DFT results

HSE06 run on V_O defect in amorphous In-Ga-Zn oxide, In/Ga/Zn = 2/1/1, mean over samples, Fermi level at the conduction band minimum, against ½O2 (remark: a learned potential made the glass; not checked against measurements) finished: formation energy at the most stable site (charge +2) = 1.80 eV, formation energy at the most stable site (charge 0) = 2.34 eV
r²SCAN run on amorphous indium gallium zinc oxide (In:Ga:Zn = 1:4:1 in atomic ratio) with interstitial hydrogen, N = 174 atoms, sample 5, EF − E_CBM = 0, with respect to ½H2 (remark: a learned potential made the glass; not checked against measurements) finished: formation energy at the most stable site (charge +1) = -1.09 eV, formation energy at the most stable site (charge -1, counting only the hydride at -1) = 0.59 eV
HSE06 run on interstitial H in non-crystalline Ga-Zn oxide of metal ratio Ga:Zn = 5:1, N = 174 atoms, sample 1, EF − E_CBM = 0, with respect to ½H2 (remark: a learned potential made the glass; not checked against measurements) finished: formation energy at the most stable site (charge +1) = -0.57 eV, formation energy at the most stable site (charge -1, counting only the hydride at -1) = 0.32 eV
HSE06 (relaxed in HSE06) run on interstitial H in amorphous In-Ga-Zn oxide (In:Ga:Zn = 2:1:2), 161-atom sample no. 2, Fermi level at the conduction band minimum, against ½H2 (remark: a learned potential made the glass; not checked against measurements) finished: formation energy at the most stable site (charge +1) = -1.32 eV, formation energy at the most stable site (charge -1, counting only the hydride at -1) = 0.67 eV
DD-PBE0 run on interstitial H in amorphous InGaZnO4 (cooling rate of 270 × 10¹² K/s), N = 168 atoms, sample 6, EF − E_CBM = 0, with respect to ½H2 (remark: a learned potential made the glass; not checked against measurements; includes a lasting rearrangement of the glass) finished: formation energy at the most stable site (charge -1, as a hydroxyl beside two trapped electrons) = -0.84 eV
HSE06 run on an O vacancy in amorphous In-Ga-Zn oxide (In:Ga:Zn = 2:1:3), 162-atom sample no. 2, Fermi level at the conduction band minimum, against ½O2 (remark: a learned potential made the glass; not checked against measurements) finished: formation energy at the most stable site (charge +2) = 1.77 eV, formation energy at the most stable site (charge 0) = 2.54 eV
HSE06 run on interstitial H in non-crystalline In-Zn oxide of metal ratio In:Zn = 2:1, N = 168 atoms, sample 8, EF − E_CBM = 0, with respect to ½H2 (remark: a learned potential made the glass; not checked against measurements) finished: formation energy at the most stable site (charge -1, counting only the hydride at -1) = 1.11 eV, formation energy at the most stable site (charge -1, as a hydroxyl beside two trapped electrons) = 0.43 eV
HISS run on amorphous indium gallium zinc oxide (In:Ga:Zn = 4:2:3 in atomic ratio) with interstitial hydrogen, mean over samples, Fermi level at the conduction band minimum, against ½H2 (remark: a learned potential made the glass; not checked against measurements) finished: formation energy at the most stable site (charge +1) = -1.02 eV, formation energy at the most stable site (charge -1, counting only the hydride at -1) = 0.18 eV
HSE06 (relaxed in HSE06) run on interstitial H in non-crystalline In-Zn oxide of metal ratio In:Zn = 1:3, mean over samples, Fermi level at the conduction band minimum, against ½H2 (remark: a learned potential made the glass; not checked against measurements) finished: formation energy at the most stable site (charge +1) = -1.33 eV, formation energy at the most stable site (charge -1, counting only the hydride at -1) = 1.01 eV
r²SCAN run on interstitial H in amorphous In-Ga-Zn oxide (In:Ga:Zn = 3:1:1), 168-atom sample no. 2, Fermi level at the conduction band minimum, against ½H2 (remark: a learned potential made the glass; not checked against measurements) finished: formation energy at the most stable site (charge +1) = -1.49 eV, formation energy at the most stable site (charge -1, counting only the hydride at -1) = 1.11 eV
HSE06 run on interstitial H in non-crystalline In-Ga oxide of metal ratio In:Ga = 1:1, N = 180 atoms, sample 4, EF − E_CBM = 0, with respect to ½H2 (remark: a learned potential made the glass; not checked against measurements) finished: formation energy at the most stable site (charge +1) = -1.17 eV, formation energy at the most stable site (charge -1, counting only the hydride at -1) = 0.57 eV
HISS run on an O vacancy in amorphous In-Ga oxide (In:Ga = 2:1), 180-atom sample no. 4, Fermi level at the conduction band minimum, against ½O2 (remark: a learned potential made the glass; not checked against measurements) finished: formation energy at the most stable site (charge +2) = 2.38 eV, formation energy at the most stable site (charge 0) = 3.09 eV
HSE06 (relaxed in HSE06) run on amorphous indium gallium zinc oxide (In:Ga:Zn = 10:1:1 in atomic ratio) with interstitial hydrogen, N = 177 atoms, sample 4, EF − E_CBM = 0, with respect to ½H2 (remark: a learned potential made the glass; not checked against measurements) finished: formation energy at the most stable site (charge +1) = -1.49 eV, formation energy at the most stable site (charge -1, counting only the hydride at -1) = 0.65 eV, formation energy at the most stable site (charge -1, as a hydroxyl beside two trapped electrons) = 0.21 eV
HSE06 (relaxed in HSE06) run on interstitial H in non-crystalline In-Zn oxide of metal ratio In:Zn = 1:2, N = 156 atoms, sample 6, EF − E_CBM = 0, with respect to ½H2 (remark: a learned potential made the glass; not checked against measurements; includes a lasting rearrangement of the glass) finished: formation energy at the most stable site (charge -1, as a hydroxyl beside two trapped electrons) = 0.60 eV
HSE06 (relaxed in HSE06) run on interstitial H in non-crystalline In-Zn oxide of metal ratio In:Zn = 1:1, N = 162 atoms, sample 1, EF − E_CBM = 0, with respect to ½H2 (remark: a learned potential made the glass; not checked against measurements; includes a lasting rearrangement of the glass) finished: formation energy at the most stable site (charge -1, as a hydroxyl beside two trapped electrons) = -0.45 eV
r²SCAN run on interstitial H in amorphous In-Ga-Zn oxide (In:Ga:Zn = 1:2:1), 171-atom sample no. 8, Fermi level at the conduction band minimum, against ½H2 (remark: a learned potential made the glass; not checked against measurements) finished: formation energy at the most stable site (charge +1) = -1.24 eV, formation energy at the most stable site (charge -1, counting only the hydride at -1) = -0.02 eV
HISS run on V_O in amorphous In-Zn-O (In:Zn = 5:1 at. ratio), N = 174 atoms, sample 6, EF − E_CBM = 0, with respect to ½O2 (remark: a learned potential made the glass; not checked against measurements) finished: formation energy at the most stable site (charge +2) = 2.07 eV, formation energy at the most stable site (charge 0) = 3.24 eV
HISS run on an O vacancy in amorphous Ga-Zn oxide (Ga:Zn = 1:2), 156-atom sample no. 5, Fermi level at the conduction band minimum, against ½O2 (remark: a learned potential made the glass; not checked against measurements) finished: formation energy at the most stable site (charge +2) = 4.33 eV, formation energy at the most stable site (charge 0) = 3.43 eV
HSE06 (relaxed in HSE06) run on an O vacancy in amorphous Ga-Zn oxide (Ga:Zn = 1:1), 162-atom sample no. 8, Fermi level at the conduction band minimum, against ½O2 (remark: a learned potential made the glass; not checked against measurements) finished: formation energy at the most stable site (charge +2) = 2.70 eV, formation energy at the most stable site (charge 0) = 2.98 eV
HSE06 (relaxed in HSE06) run on interstitial H in non-crystalline In-Ga oxide of metal ratio In:Ga = 1:5, N = 180 atoms, sample 4, EF − E_CBM = 0, with respect to ½H2 (remark: a learned potential made the glass; not checked against measurements; includes a lasting rearrangement of the glass) finished: formation energy at the most stable site (charge -1, as a hydroxyl beside two trapped electrons) = -0.22 eV
r²SCAN run on interstitial H in amorphous In-Ga-Zn oxide (In:Ga:Zn = 5:1:3), 168-atom sample no. 2, Fermi level at the conduction band minimum, against ½H2 (remark: a learned potential made the glass; not checked against measurements) finished: formation energy at the most stable site (charge +1) = -1.86 eV, formation energy at the most stable site (charge -1, counting only the hydride at -1) = 0.49 eV
HISS run on amorphous indium gallium zinc oxide (In:Ga:Zn = 3:2:1 in atomic ratio) with interstitial hydrogen, N = 174 atoms, sample 1, EF − E_CBM = 0, with respect to ½H2 (remark: a learned potential made the glass; not checked against measurements; includes a lasting rearrangement of the glass) finished: formation energy at the most stable site (charge -1, as a hydroxyl beside two trapped electrons) = -0.29 eV
HSE06 run on amorphous indium gallium zinc oxide (In:Ga:Zn = 2:3:1 in atomic ratio) with interstitial hydrogen, N = 174 atoms, sample 3, EF − E_CBM = 0, with respect to ½H2 (remark: a learned potential made the glass; not checked against measurements; the trap may ionise in a larger cell) finished: formation energy at the most stable site (charge -1, as a hydroxyl beside two trapped electrons) = -0.08 eV
HSE06 run on interstitial H in non-crystalline In-Ga oxide of metal ratio In:Ga = 3:1, N = 180 atoms, sample 4, EF − E_CBM = 0, with respect to ½H2 (remark: a learned potential made the glass; not checked against measurements; the trap may ionise in a larger cell) finished: formation energy at the most stable site (charge -1, as a hydroxyl beside two trapped electrons) = 0.61 eV